First-principles data

1. BiNaSr in No. 189, (10-10) surface plane, 21.6 Å thick: DFT-r2SCAN ionization potential 3.03 eV
2. In₂NiPd₉ in No. 123, Ag-on-Pd substitution (site 3 of 4), 1 out of 18: MACE-MPA-0 (machine-learned potential) substitution energy 0.29 eV